- Sc6Se2S3 (space group C2/m): r2SCAN crystallographic density Dx 3.99 g/cc, ΔE vs. competing phases 54 meV/atom, E_coh 5.25 eV per atom, Fermi-level density of states 0.46 per eV per atom
- Sc11Nb3O24 (space group #1), Sn atom occupying a Sc lattice site: r2SCAN, against HSE06's band edges donor transition level below the conduction band minimum 0.88 eV, deepest defect level measured from the nearest band edge 0.88 eV